Calculated properties

1. Hf<sub>2</sub>ZrCN (No. 160), -1.5% biaxial (0001) strain at constant perpendicular cell length: DFT (r2SCAN) mean NN distance 2.221 Å, smallest first-neighbour distance of carbon 2.202 Å, longest C–neighbour distance in the first coordination sphere 2.353 Å
2. PbF<sub>2</sub> (lead fluoride) (No. 225), +3% biaxial (111) strain at constant perpendicular cell length: DFT-PBEsol mean NN distance 2.567 Å, smallest first-neighbour distance of fluorine 2.567 Å, longest F–neighbour distance in the first coordination sphere 2.614 Å